First-principles data

formula & symmetry & case & functional & number of surviving B vacancies & number of surviving N vacancies & total number of atoms left in interstitial, off-lattice or antisite positions & number of atoms that replaced another atom of the same element & final PKA distance d_final from its starting site [angstrom] \\
\hline
BN & F-43m, no. 216 & lattice N atom given an initial recoil energy, individual trajectory, 184-atom cell, T = 0 K, struck atom bound to 4 B atoms and given 32.6 eV of kinetic energy, directed about 3° from [111] and 68° from the direction of a bonding partner, B atom 4.7 Å forward along the recoil axis at a lateral offset of 0.2 Å & r2SCAN molecular dynamics & 0.00 & 1 & 2 & 0.00 & 2.2 \\